Simulation summary

Within r²SCAN, intermetallic Ba₂Pt₃CuGa₄ in P4̄m2 is found to have a minimum copper–gallium bond distance d_min of 2.55 Å, a minimum platinum–gallium bond distance d_min of 2.55 Å and a minimum barium–platinum bond distance d_min of 3.39 Å.
Within r²SCAN, intermetallic Mg₆Ag₁₀Ga in P3̄1m is found to have a minimum magnesium–silver bond distance d_min of 2.74 Å, an Ag–Ag nearest-neighbor distance of 2.82 Å and a minimum magnesium–gallium bond distance d_min of 2.98 Å.